RPBE on rescaled rev-vdW-DF2 geometries predicts that H-substituted CoSi2(111) (Si-terminated, one Si → H, site depth 4.5 Å) (H sits at the side of the vacancy, whose formation is included) (remark: the same calculation in rev-vdW-DF2 missed its lab check on pure metals; the thin clean slab is slightly more stable with its upper planes slid) has a substitution energy (H taken from gaseous ½ H2, Si returned to solid Si) of 2.06 eV and a ΔE_seg (this site minus the equivalent site at 6.1 Å depth) of -0.04 eV.

DFT-r2SCAN predicts that interstitial Ag in HfZrO4 (space group Pc) (an ordered alloy, in the lowest form on its migration path) (remark: a rival form or path lies close; not checked against measurements) has a relaxation volume for q = +1, E_F at the VBM of 17.4 Å3 and a relaxation volume (charge state +1, electron reservoir at the CBM) of 19.4 Å3.

r²SCAN+rVV10 predicts that t-phase ZrO2 (space group P42/nmc) with 12.5 cation% La and 12.5 cation% Ta (stress-free, one quasi-random Zr24La4Ta4O64 cell) (remark: not checked against measurements; the tetragonal cell is distorted, and is tetragonal only on average) has a Hill average of the bulk modulus, K_H of 186 GPa and a Hill-averaged shear modulus of 58 GPa.

r²SCAN+rVV10//rev-vdW-DF2 predicts that CHC(ads) on NiSi(111), mixed Ni–Si termination (1.16 nm² cell) (remark: not checked against measurements; the surface itself rearranges; lies above a mixture of thinner and denser layers in rev-vdW-DF2) has a mean formation energy per adsorbate at 7.8 per nm², against CH4(g) and H2(g) of 3.73 eV.

DLPNO-CCSD(T)/CBS//B3LYP-D4 plus ωB97M-V/SMD solvation predicts that the attack of OH⁻ on Si(OH)F2-CH2SiH3 (a cluster representing SiC or SiCO) with Si–C cleavage in water (3 further explicit waters, etchant at 1 mol/L, associative path) (remark: this method missed its lab check; the change with temperature is unreliable) has a base-10 logarithm of the per-bond Eyring rate in s⁻¹ at 80 °C and an etchant concentration of 1 mol L⁻¹ of -6.1.

DFT-r2SCAN gives an O atom (bonded to 2 In and 1 Ga; 2.83 Å from the defect) at interstitial H (charge -1; as H on metal; nearest metals In at 1.9 Å, In at 2.0 Å, In at 3.6 Å, In at 3.7 Å and In at 3.7 Å) in amorphous InGaZnO4 of low density (5.53 g/cm³) (remark: not checked against measurements; a learned potential made the glass; usually not the lowest form at this charge; without the cell's charged background, about 0.2 eV higher per unit of positive charge; with the core hole its sign may differ) an initial-state O 1s binding energy relative to the average for oxygen in the defect-free film of -0.31 eV and an initial-state chemical shift of the O 1s XPS binding energy from the same atom's defect-free value of -0.28 eV.

RPBE on rescaled r²SCAN geometries gives a suspended (001)-oriented film, 2.98 nm in thickness, of orthorhombic TiSi2 (titanium disilicide) (space group No. 70) (with a the shortest axis and c the longest, 14 atomic layers, 300 K, current along [1-10]) (remark: not checked against measurements) a ballistic conductance per width G/W at -0.2 eV relative to the Fermi level of 21.0 G₀/nm, a ballistic conductance per width G/W at -0.1 eV relative to the Fermi level of 19.7 G₀/nm, a ballistic conductance per width G/W at +0.1 eV relative to the Fermi level of 18.7 G₀/nm and a ballistic conductance per width G/W at +0.2 eV relative to the Fermi level of 19.5 G₀/nm.

DFT-HSE06 predicts that an oxygen vacancy in α-alumina (space group No. 167) (charge +1, spin 1/2, about C2 symmetry, nucleus: O with 4 Al at 1.83 to 2.02 Å, 3.48 Å from the atom with the most spin, mean of 2 alike) has an isotropic ¹⁷O HFCC of -11.5 MHz, an anisotropic ¹⁷O hyperfine coupling constant b (A∥ = a + 2b) of -2.34 MHz, a ¹⁷O quadrupole coupling constant of 2.27 MHz, a η of 0.62, a Voronoi atomic spin population ρ of 0.023 electrons and an atomic s spin population ρ_s (PAW sphere) of 0.001 electrons.

transition-state theory on optB88-vdW//r²SCAN+rVV10 gives the reaction RuO4 → RuO3* + O* at a full inhibitor layer of N,N-dimethylaniline (bound by PhNMe2 → C8H10N* + ½ H2; 1.9 per nm²) on bare Ru(0001) (1.57 nm² cell, gas at 10 Pa) (remark: not checked against measurements; from a constrained structure, not a true saddle; its electronic state is in doubt; other bonds change too; the inhibitors move aside, over an unknown barrier; with estimated vibrations) a decadic logarithm of the reverse reaction rate constant, k in s⁻¹, at 250 °C of -0.5.

optB88-vdW//rev-vdW-DF2 predicts that the reaction CNH2* → NH2* + C* on N-terminated ε-TaN(10-11) (remark: not checked against measurements) has a reaction energy with each species adsorbed separately of -0.73 eV.

RPBE ΔSCF on r²SCAN+rVV10 geometries predicts that a C atom (bonded to 2 H, C and Al, and to Mo of the surface) of intact adsorbed AlEt3 on Mo(110)-(2×1) with 0.5 ML of O in threefold hollow sites (coverage 0.89 per nm²) (remark: not checked against measurements; at best metastable, as a reacted form is lower) has a core-level C 1s binding-energy shift (relative to C bonded to 2 H, C and Al in gaseous AlEt3, after adding the adsorbate-free surface's work function) of -1.15 eV.

ωB97M-V//ωB97X-D3(BJ) gives the reaction VF⁺(g) → V(g) + F⁺(g) (remark: not checked against measurements; a ground state's spin is unsure) a fragmentation energy at 0 K of 15.66 eV.

DFT-PBEsol predicts that the polar Pca2₁ phase of ZrO2 with 3.12 cat.% Gd and F on 1.56% of anion sites (stress-free, one quasi-random Zr31GdO63F cell, uniform polarization reversal with the polar and spacer layers swapping roles) (remark: the same calculation in r2SCAN+rVV10 missed its lab check; real films switch at far lower fields) has an E_c (intrinsic, max. path slope, forward) of 10.8 MV/cm and an intrinsic switching field from the maximum slope of the energy path, backward of 8.1 MV/cm.

r²SCAN with semicore states predicts that an O atom (bonded to 2 In, 1 Ga and 1 Zn at 1.86 to 2.26 Å) in amorphous mixed oxide of indium, gallium and zinc in the atomic proportions 2:2:1 (defect-free, quenched sample 5) (remark: such values missed their lab check; a learned potential made the glass) has a ¹⁷O quadrupolar coupling constant C_Q of -4.65 MHz.

r²SCAN-D4//ωB97X-D3(BJ) gives the gas-phase ion-pair formation e⁻ + SiCl2(SMe) → SiCl2⁺ + SMe⁻ + e⁻ (remark: not checked against measurements) a thermodynamic threshold (T = 0 K) of 9.77 eV.

RPBE//rev-vdW-DF2 predicts that AlI3* → AlI2* + I* on Al/Ir-terminated IrAl(110) (remark: this method puts whole depositions too far uphill) has a reaction energy with each species adsorbed separately of -0.06 eV.